First-principles data

trigonal Ni₃CaSr (No. 156), (112̄0) facet, 4.0 Å slab by DFT-r2SCAN -> calculated energy band gap 0.00 eV
rhombohedral BiSr₃O₆ (No. 148) by DFT-HSE06 -> elastic stiffness constant C33 119.8 GPa, elastic stiffness constant C44 26.25 GPa, Poisson's ratio from the Hill-averaged bulk and shear moduli 0.323
tetragonal AgAuZrHf (No. 99), (110) facet, 4.9 Å slab by DFT-r2SCAN -> electronic density of states near the Fermi level (within about 0.2 eV) 0.953 states/eV per atom
Cu3BiSe4 (I-42m), Zr substituting for Bi, 1 in 4 by DFT-HSE06 -> electronic density of states near the Fermi level (within about 0.4 eV) 0.319 states/eV per atom